{"formula": "Ag2HgSiSSe3", "sg": "Cm", "case": "As substituting for S, 1 in 4", "xc": "PBEsol", "substitution energy [eV]": 1.35}
{"formula": "monoclinic Zn2Sn2PSb3", "sg": "C2, No. 5", "case": "Ga-for-Sn substitution, on 1 of 8 sublattice sites", "xc": "HSE06", "substitution energy [eV]": 0.06}
{"formula": "ScZrN", "sg": "P3m1", "case": "C substituting for N, 1 in 9", "xc": "PBEsol", "substitution energy [eV]": 2.25}
{"formula": "HfSnS4", "sg": "C2/m", "case": "Bi substituting for Sn, 1 in 6", "xc": "HSE06+D3(BJ)", "remark": "doubtful: it includes the strain energy of another functional's geometry", "substitution energy [eV]": 1.54}
{"formula": "tetragonal Fe6GaGe", "sg": "P4/mmm, No. 123", "case": "Si-for-Ge substitution, on 1 of 4 sublattice sites", "xc": "PET-OMat-S (machine-learned potential)", "substitution energy [eV]": -0.59}
{"formula": "trigonal Hf3Ti2Se9Te", "sg": "P3m1, No. 156", "case": "Nb-for-Hf substitution (site 1 of 3), on 1 of 9 sublattice sites", "xc": "r²SCAN+D3(BJ)", "substitution energy [eV]": 2.15}
{"formula": "monoclinic Na4MgGe2Se6", "sg": "C2, No. 5", "case": "K-for-Na substitution (site 4 of 4), on 1 of 8 sublattice sites", "xc": "r2SCAN", "substitution energy [eV]": 0.02}
{"formula": "Ti2AlC MAX phase", "sg": "P63/mmc", "case": "Mo substituting for Al, 1 in 8", "xc": "HSE06", "substitution energy [eV]": 2.56}